melt-quenched amorphous InGaZnO₄ (quench rate 270 K/ps), Ga atom (bonded to 4 O; 3.36 Å from the defect) at an O vacancy (charge 0; the missing O was bonded to 2 In and 1 Ga; nearest metals In at 1.0 Å, In at 2.2 Å, Ga at 2.9 Å, Ga at 3.4 Å and Zn at 3.7 Å) by HSE06 on r2SCAN geometries (remark: such values missed their lab check; a learned potential made the glass; the structure isn't a minimum in HSE06) → ⁷¹Ga quadrupole coupling constant (C_Q) -8.3 MHz
amorphous indium gallium zinc oxide with an atomic ratio of In:Ga:Zn = 1:3:2, Ga atom (with a share of the trapped electrons; neighbours O at 1.89, 1.91, 2.04 and 2.10 Å; nearest metal Ga at 2.45 Å; 2.42 Å from the defect) at interstitial H (charge -1; as a hydroxyl; nearest metals Ga at 2.4 Å, Zn at 2.7 Å, Ga at 2.9 Å, In at 3.1 Å and In at 3.2 Å) by r2SCAN (remark: such values missed their lab check; a learned potential made the glass; metals trap two of the electrons, and in HSE06 such forms are almost never as stable as charge +1; includes a lasting rearrangement of the glass) → ⁷¹Ga quadrupole coupling constant (C_Q) -18.4 MHz, asymmetry parameter η of the electric field gradient tensor 0.66
amorphous Ga₂O₃, Ga atom (bonded to 5 O at 1.89 to 2.04 Å) (the higher in coupling of 2 such), undefected host, quenched structure no. 3 by r2SCAN (remark: such values missed their lab check; a learned potential made the glass) → ⁷¹Ga quadrupole coupling constant (C_Q) 22.3 MHz, asymmetry parameter η of the electric field gradient tensor 0.10
amorphous InGaO_x (In/Ga = 1/2), Ga atom (neighbours O at 1.80, 1.84, 1.99 and 2.05 Å; H at 1.68 Å; nearest metal Ga at 2.79 Å; 1.68 Å from the defect) at an O vacancy holding one H (charge -1; as H on metal; the missing O was bonded to 4 Ga; nearest metals Ga at 1.7 Å, Ga at 2.0 Å, Ga at 2.2 Å, Ga at 2.2 Å and Ga at 3.3 Å) by r2SCAN (remark: such values missed their lab check; a learned potential made the glass; it may ionize in a larger cell; metals trap two of the electrons, and in HSE06 such forms are almost never as stable as charge +1) → ⁷¹Ga quadrupole coupling constant (C_Q) -23.4 MHz, asymmetry parameter η of the electric field gradient tensor 0.33
amorphous InGaO_x (In/Ga = 1/5), Ga atom (bonded to 5 O; to 4 O without the defect; 2.60 Å from the defect) at interstitial H (charge -1; as a hydroxyl; nearest metals Ga at 2.6 Å, Ga at 2.6 Å, Ga at 2.7 Å, Ga at 2.8 Å and Ga at 2.8 Å) by HSE06 on r2SCAN geometries (remark: such values missed their lab check; a learned potential made the glass; metals trap two of the electrons, and in HSE06 such forms are almost never as stable as charge +1; includes a lasting rearrangement of the glass) → ⁷¹Ga quadrupole coupling constant (C_Q) -12.8 MHz